DFT results

near-interface V_Ga-H defect at Si3N4 on the polar faces of Al0.25Ga0.75N, 3.2 Å into the Al0.25Ga0.75N from interface 1, the metal face, (0001), of Al0.25Ga0.75N against Si3N4
functional: r2SCAN
remark: one site in one model; shallow levels aren't counted; the defect moves or rebonds away from this site; includes a wider rearrangement of the stack
preferred charge state in the p-type limit (Fermi level at the Al0.25Ga0.75N VBM): 4 e
stable charge state for the Fermi level at the Al0.25Ga0.75N conduction band minimum: -2 e